| compound | space group | system | functional | energy difference ΔE with respect to the R3m arrangement having 43% dissimilar-atom pairs [meV/atom] |
|---|---|---|---|---|
| Ga3Al4P7 | #160 | ordering with R3m symmetry, 29% of pairs unlike | GFN1-xTB (tight binding) | 9.900 |